Calculated properties

At the DFT (PBEsol) level, orthorhombic YNiSi (space group Pnma) (compare: structure) shows a volume calculated with the PBEsol functional of 16.52 Å³/atom and an E_f (PBEsol) of -0.877 eV atom⁻¹.
According to DFT (PBEsol), BeGeP2 (space group I-42d) (compare: mixture) has a volume calculated with the PBEsol functional of 17.25 Å³/atom and an E_f (PBEsol) of -0.281 eV atom⁻¹.
At the DFT (PBEsol) level, tetragonal CrNi4 (space group I4/m) (compare: elements) shows a volume calculated with the PBEsol functional of 10.41 Å³/atom, an E_f (PBEsol) of -0.029 eV atom⁻¹ and a largest magnetic moment on any atom in GGA-PBEsol of 0.00 Bohr magnetons.
At the DFT (PBEsol) level, WAl4 (space group Cm) (compare: mixture) shows a volume calculated with the PBEsol functional of 15.84 Å³/atom and an E_f (PBEsol) of -0.139 eV atom⁻¹.